Simulation summary

crystal  system  theory  remark  result
reaction Ru(cod)(CO)* → Ru(cod)* + CO* on Ru(0001)  cod: 1,5-cyclooctadiene  rev-vdW-DF2  this method missed its lab check; an earlier saddle may be higher  reaction barrier measured from the adsorbed reactant 0.29 eV
dissociation step *Al(CH3)F → *AlF + *CH3 on the (110) facet of Mo  -  harmonic transition-state theory on optB88-vdW//rev-vdW-DF2  the same calculation in rev-vdW-DF2 missed its lab check on barriers; no saddle, as the path falls straight to the products  log10 of the rate constant of the forward reaction in s⁻¹ at 200 °C 10.8; log10 of the rate constant of the forward reaction in s⁻¹ at 300 °C 10.9; log10 of the rate constant of the forward reaction in s⁻¹ at 400 °C 11.0; log10 of the backward rate constant in site⁻¹ s⁻¹ at 300 °C and unit coverages 7.1
amorphous indium gallium zinc oxide with an atomic ratio of In:Ga:Zn = 1:4:1  In atom (neighbours O at 2.09, 2.13, 2.15, 2.20 and 2.28 Å; nearest metal Zn at 3.10 Å; 7.05 Å from the defect) at an O vacancy holding one H (charge 0; as H on metal; the missing O was bonded to 1 In and 3 Ga; nearest metals Ga at 1.8 Å, Ga at 2.0 Å, Ga at 2.4 Å, In at 2.5 Å and Ga at 3.3 Å)  HSE06 on r²SCAN geometries  not checked against measurements; a learned potential made the glass; this method's Ga and In couplings were 30 to 70% too small in two measured radicals; the isotropic part lacks core polarization; this form is never the stable one in HSE06  isotropic hyperfine interaction with the indium-115 nucleus 133 MHz; principal value of A(¹¹⁵In) with the smallest magnitude 129 MHz; principal value of A(¹¹⁵In) with the second-largest magnitude 129 MHz; A_max(¹¹⁵In) (hyperfine principal value of largest magnitude) 140 MHz
clean GaAs(001)-c(4×4)β  reaction PH2C(CH3)3(g) → PHC(CH3)3* + H* (dissociative adsorption) at the two atoms of one dimer (bare As and bare As), the dimer is the middle one of its block, 1.28 nm² cell  HSE06-D3(BJ)//r²SCAN+rVV10  not checked against measurements  adsorption energy before reaction, E(adsorbed) − E(separated) -0.68 eV; ΔE_rxn from the separated reactants to the product, at the most favourable site found -0.74 eV